Calculated properties

compound	space group	system	theory	remark	result
tetragonal SrZrO3	I4/mcm	at 12 GPa	DD-r2SCANH	-	computed lowest direct bandgap 6.301 eV
Sn6GeSi5	P3m1, No. 156	-	SCAN	doubtful: it includes the strain energy of another functional's geometry	heat of formation 0.18 eV per atom